Simulation summary

compound & case & theory & remark & shortest Al-Al bond length at the antisite atom [Å] & minimum Al-Ti distance from the antisite atom [Å] & minimum Al-Cu distance from the antisite atom [Å] & Hirshfeld magnetic moment of the Al antisite [μB] & Voronoi cell volume of the Al antisite atom [Å3] \\
\hline
Al substituting for Cu at the coincidence interface of Al-terminated θ-CuAl2(001) with Ti(0001) & most stable site, one antisite atom per 1.08 nm², matched at 3:15 surface cells, rotated by 15°, Ti strained by 0.1% and -3.6% & r2SCAN & an idealized interface, with no sites tried inside the Ti; the partner has distorted; the host has moments that may be an artifact; the interface was relaxed in a higher electronic state & 2.60 & 2.63 & 2.75 & 0.00 & 16.4 \\